Simulation summary

Compound	Symmetry	Case	Functional	Remark	Computed band gap E_g [eV]
CoPI	Pca2_1, orthorhombic	atomically thin sheet, layer count 2	LDA	-	0.00
ordered Ta0.5Nb0.5Se4	P422, tetragonal	-	HSE06	-	0.00
InGaSTe	Pmn21	(100) surface, 6.1 Å film	PBE0@PBE	doubtful	1.49
(11-20)-oriented ordered CuTe0.5Se0.5 surface	P-6m2, hexagonal	slab thickness = 6.1 Å	PBE	-	0.00